Computed values

formula	symmetry	method	result
La4IrGe3	Pmm2, no. 25	DFT (r2SCAN)	net moment 0.10 μB/atom
La6AsSe2S3	C2/m, no. 12	r²SCAN+rVV10	bulk modulus 80 GPa
(C3H5ON2)(NO3)	Cc, no. 9	hybrid DFT (HSE06)	calculated least direct gap 5.32 eV; calculated band gap with spin-orbit coupling 5.23 eV
LiNiPt2O6	C2/m, no. 12	hybrid DFT (HSE06)	sizes of the largest moments within atomic spheres (Ni) 0.98 μB